L12 Al3Zr (Pm-3m), r2SCAN structure | PBEsol + Boltzmann transport with a constant relaxation time (remark: the same calculation in r2SCAN missed its lab check on Hall coefficients for a constant mean free path) | ordinary weak-field Hall coefficient at 295 K (negative if electron-like) -2.11 ×10⁻¹⁰ m³/C
gaseous Ru(dmbd)(CO)⁻, anion of: carbonyl(2,3-dimethylbutadiene)ruthenium | ωB97M-V//ωB97X-D3(BJ) | ground-state spin multiplicity 2
SiBrI3 adsorbed on Si-terminated TiSi(210) (axes b < c < a) | RPBE//rev-vdW-DF2 (remark: the same calculation in rev-vdW-DF2 missed its lab check on binding energies; an adsorbate has partly split; some starts fell apart, so it may be short-lived) | harmonic free energy of adsorption at 10 Pa (200 °C) 0.46 eV | harmonic free energy of adsorption at 10 Pa (300 °C) 0.72 eV | harmonic free energy of adsorption at 10 Pa (400 °C) 0.97 eV
transfer of one hydrogen atom from CH3CHCH2* to the surface, leaving CH2CHCH2*, on Co/Si-terminated CoSi(100) with Si preadsorbed at an areal density of 15.4 nm⁻², surface cell area 1.17 nm² | rev-vdW-DF2 (remark: this method missed its lab check on clean surfaces' barriers; the barrier may be too high, as the path starts above the reactants' lowest state; the surface itself rearranges; the layer rearranges into a higher form than its reference, and a lower one may exist) | energy of the transition state relative to the gas-phase reactant 0.04 eV | energy of the transition state less that on the clean surface, both relative to the gas 0.75 eV
Hf0.5Zr0.5O2 in the polar orthorhombic Pca2_1 structure with Al replacing 12.5% and Ce replacing 6.25% of the cations, charge-balanced by vacancies on 3.12% of the O sites, zero stress, single Hf13Zr13Al4Ce2O62 SQS, single domain, axis 1 ∥ long axis, axis 3 ∥ P (fluorite reference) | DFT-LDA (remark: not checked against measurements) | elastic constant C11 338 GPa | elastic constant C22 351 GPa | elastic constant C33 361 GPa | elastic constant C23 120 GPa | elastic constant C13 118 GPa | elastic constant C12 143 GPa
HfO2 in the polar orthorhombic Pca2_1 structure with Y replacing 3.12% and Sc replacing 3.12% of the cations, charge-balanced by vacancies on 1.56% of the O sites, zero external stress, single Hf30YScO63 SQS cell, concerted ferroelectric switching via tetragonal geometry | DFT (PBEsol) (remark: not checked against measurements) | switching barrier 62.2 meV per formula unit | energy of the reversed state relative to the start, with the dopants left in place 9.3 meV per formula unit | spontaneous polarization (half the charge switched along c) 50.3 μC/cm²
Al(iPr-amd)Cl adsorbed on Al/Ni-terminated NiAl(110), iPr-amd: N,N'-diisopropylacetamidinate | r2SCAN+rVV10//rev-vdW-DF2 (remark: the same calculation in rev-vdW-DF2 missed its lab check) | formation energy (against Al(s), CH4(g), NH3(g), HCl(g) and H2(g)) 3.53 eV
non-crystalline In–Ga–Zn oxide with [In]:[Ga]:[Zn] = 2:1:3, In atom (with a share of the trapped electrons; neighbours O at 2.08, 2.20 and 2.32 Å; nearest metal Zn at 2.61 Å; 1.65 Å from the defect) at an O vacancy (charge 0; the missing O was bonded to 2 In and 2 Zn; nearest metals Zn at 1.6 Å, In at 1.7 Å, In at 2.4 Å, Zn at 2.4 Å and Zn at 3.7 Å) | LAK ΔSCF on r2SCAN geometries (remark: not checked against measurements; a learned potential made the glass) | core-level In 3d binding-energy shift (relative to its element's mean in the defect-free film) -0.77 eV